Compound & Space group & Functional & Result \\
\hline
AuPtSn$_6$ & R$\bar{3}$ & PBEsol & electronic density of states near the Fermi level (within about 0.2 eV) 0.417 states/eV per atom \\
FeNi$_5$ & P4/mmm & AM05 & electronic density of states near the Fermi level (within about 0.2 eV) 1.311 states/eV per atom; spin polarization ratio near the Fermi energy -72.60 %; max. atomic spin moment m$_s$ 2.555 μB \\